DFT results

With r2SCAN, we obtain for Ru3Ge (space group Fm-3m) (on the lattice of Fe3Ge) a N(E) within ~0.2 eV of E<sub>F</sub> of 0.970 states/eV per atom, a ⟨v<sub>F</sub>⟩ of 3.142 10⁵ m/s, a spin polarization near the Fermi level of 11.48 % and a largest local spin magnetic moment μ<sub>spin</sub> of 1.027 Bohr magnetons.

With WC, we obtain for trigonal CoAu<sub>5</sub>In<sub>2</sub>Bi<sub>2</sub> (space group P3m1) (remark: doubtful) a N(E) within ~0.2 eV of E<sub>F</sub> of 0.460 states/eV per atom.